## Ti5Al2C3 (R-3m), r2SCAN structure
HSE06 + Boltzmann transport with a constant mean free path results
remark: not checked against measurements
transverse Lorentz-force magnetoresistance Δρ/ρ (mean over three axes, B × MFP = 100 T nm): 3.2 %
transverse Lorentz-force magnetoresistance Δρ/ρ (mean over three axes, B × MFP = 1000 T nm): 96 %
three-axis-averaged longitudinal orbital magnetoresistance at Bλ = 100 T·nm: 1.7 %
three-axis-averaged longitudinal orbital magnetoresistance at Bλ = 1000 T·nm: 21 %

## am-Ga2O3, O atom (neighbours Ga at 1.84 Å (which has 4 O), Ga at 1.85 Å (4 O), Ga at 1.88 Å (4 O); 3.72 Å from the defect) at an O vacancy holding one H (charge +1; as H on metal; the missing O was bonded to 3 Ga; nearest metals Ga at 1.7 Å, Ga at 1.9 Å, Ga at 2.1 Å, Ga at 3.3 Å and Ga at 3.4 Å)
r2SCAN ΔSCF results
remark: not checked against measurements; a learned potential made the glass; without the cell's charged background, about 0.2 eV higher per unit of positive charge
ΔBE(O 1s) relative to the O mean in the defect-free film: 0.64 eV

## cubic calcium difluoride, complex formed by an oxygen-on-fluorine substitution and a hydrogen interstitial (O_F–H_i), charge 0, C3v symmetry, local vibrational mode: the 2nd highest of 2, a bend or wag of H across its bond to O, 2-fold degenerate
r²SCAN results
proportion of the vibrational mode's kinetic energy localised on the hydrogen of the defect: 0.95

## Ta-terminated rock-salt TaN(111) / MnP-type NiSi(010) junction, listed from the bottom up, matched at 10:3 surface cells, strained by up to 1.7%, each crystal's close-packed rows turned from the last one's by 7°
LAK + Landauer transport results
remark: the same calculation in r2SCAN missed its lab check on sharp joins of pure metals; an idealized interface; may not be converged; a lower structure may exist
RA product: 2.41 fΩ m²
mean electron reflectivity (incidence from the lower TaN): 83.5 %
R̄ for electrons incident from the upper NiSi: 49.2 %
Landauer conductance per unit area: 0.2757 ×10¹⁵ S/m²

## 4H-carborundum, oxygen-on-carbon substitution (OC), 4H polytype, charge +1, spin 1/2, on the hexagonal site of C, about Cs symmetry, nucleus: O with 3 Si at 1.83 to 1.85 Å, part of the defect, 2.6 Å from the atom with the most spin
HSE06 results
local p-channel spin population (PAW-sphere projection): 0.038 electrons

## reactant complex of the gas-phase reaction HfCp2Cl2 + Si(NH2)3 → HfCp2Cl + SiCl(NH2)3, doublet; second reactant: a molecular model of a K centre, which is a threefold Si with an unpaired electron; surface modeled: silicon nitride
PBE0-D3(BJ)//ωB97X-D3(BJ) results
remark: not checked against measurements; strong spin-orbit coupling is left out
ΔH(298 K) relative to separated reactants: -27.6 kJ/mol

## gas-phase reaction InMe2(SiH3) → InMe(SiH3) + Me
a collision-limit estimate on r2SCAN-D4//PBE0-D3(BJ) results
remark: not checked against measurements
log10 of an upper bound on the high-pressure rate constant in s⁻¹ at 200 °C: -8.6
log10 of an upper bound on the high-pressure rate constant in s⁻¹ at 300 °C: -4.1
log10 of an upper bound on the high-pressure rate constant in s⁻¹ at 400 °C: -0.9

## F_ad on free-standing ML β-Sb
HSE06 results
maximum stable charge state: 1 e
lower limit of the stable charge-state range: -1 e

## reaction Ir(EtCp)(cod)* → Ir(EtCp)* + cod* on Al/Ir-terminated IrAl(110), cod: 1,5-cyclooctadiene
rev-vdW-DF2 results
remark: this method missed its lab check; the path may rise further; only an estimate, as no saddle converged
intrinsic activation energy of the surface step, from the adsorbed reactant: 1.15 eV
Ea,app (from the gas-phase reactant): 0.18 eV

## the gas-phase protolysis NiCp2 + N2H4 → Ni(NH2NH)Cp + CpH
PBE0-D3(BJ)//ωB97X-D3(BJ) results
remark: the same calculation in ωB97M-V missed its lab check on transition metals' reaction enthalpies
ΔH_rxn at 298 K: 108.7 kJ/mol

## gaseous SeMe(NHMe), name: methyl(methylamido)selenium
binary-encounter-Bethe (BEB) theory on Hartree-Fock orbitals with an ωB97M-V threshold results
remark: not checked against measurements
total electron impact ionisation cross-section at 10 eV: 0.420 Å²
total electron impact ionisation cross-section at 12 eV: 1.14 Å²
total electron impact ionisation cross-section at 15 eV: 2.43 Å²
total electron impact ionisation cross-section at 20 eV: 5.04 Å²
total electron impact ionisation cross-section at 30 eV: 8.79 Å²
total electron impact ionisation cross-section at 50 eV: 11.8 Å²

## single Mo atom adsorbed on a suspended h-BN monolayer
HSE06 results
remark: the conduction band edge is a weakly bound state; such values missed their lab check
(+1/0) charge transition level below the CBM: 4.18 eV

## Si(100)(2×1)-H, one H atop each dimer atom, etch step H2O2(g) → H2O (near the surface, with no covalent bond to it) + O (on the site's own Si and its neighbour Si), with the surface's Si-Si (the named bond) parted (the first reaction of H2O2 near the Si-Si dimer bond of (*Ge)(*Si)(*SiH)SiH; Ge in place of one of the site's Si neighbours), 1.18 nm² cell
rev-vdW-DF2//r2SCAN+rVV10 results
remark: r2SCAN+rVV10 missed its lab check on barriers; another bond may react more easily
activation energy Ea, referenced to the adsorbed state: 0.57 eV
ETS − E_separated reactants: 0.36 eV
transition-state energy relative to the final state, ETS − EFS: 5.47 eV
overall barrier height, max(Ej − Ei) for state j after state i: 0.57 eV

## nitrogen incorporated in place of oxygen in an amorphous oxide of In, Ga and Zn in the atomic ratio 5:1:6, at an O site originally bonded to Zn at 2.02 Å, Zn at 2.03 Å, In at 2.17 Å, In at 2.19 Å, Fermi level at the conduction band minimum, against ½N2 and ½O2
HSE06 results
remark: a learned potential made the glass; not checked against measurements, and a related check on crystals missed; one site in one model
formation energy in charge state +1: 5.07 eV
formation energy in charge state -1: 4.36 eV

## the gas-phase protolysis SnCl2 + HCOOH → Sn(HCOO)Cl + HCl
CCSD(T)//ωB97X-D3(BJ) results
ΔH_rxn at 298 K: -6.6 kJ/mol

## gallium zinc oxide (amorphous, 5 Ga per 1 Zn), O atom (bonded to 2 Ga and 1 Zn; 2.78 Å from the defect) at an O vacancy holding one H (charge -1; as H on metal; the missing O was bonded to 2 Ga and 2 Zn; nearest metals Ga at 1.4 Å, Ga at 1.7 Å, Ga at 2.1 Å, Ga at 3.0 Å and Ga at 3.6 Å)
r²SCAN results
remark: not checked against measurements; a learned potential made the glass; metals trap two of the electrons, and in HSE06 such forms are almost never as stable as charge +1; without the cell's charged background, about 0.2 eV higher per unit of positive charge; with the core hole its sign may differ
initial-state oxygen 1s core-electron binding energy minus its mean value in the film without defects: -0.69 eV
O 1s BE shift (initial state only, same atom, defective minus pristine): 0.20 eV